DFT results

Within rev-vdW-DF2, GeH₄ on clean Ru(0001) (coverage 0.99 per nm², reacted: split into GeH (on Ru) and 3 × H (on Ru), 3 Ge-H bonds opened) is found to have a shortest bond from adsorbate Ge to surface Ru of 2.45 Å.